Simulation summary

TiSnS₃Se in #156, neutral antisite Sn on the Ti sublattice, relative to the pure elements, supercell of 24 atoms / PBE+D3(BJ) / formation energy E_f: 2.78 eV
beta-InGaO₃ (001) surface, 17.7 Å thick film / r2SCAN meta-GGA / ionization potential (IP): 6.72 eV
NaHgH3 in Pm-3m / DFT-LDA / average DOS within approximately ±0.4 eV of the Fermi level: 0.110 states/eV per atom
In₃NPAs (112̄0) surface in #156, 4.0 Å thick film / DFT (PBE) / surface energy σ: 0.29 J/m^2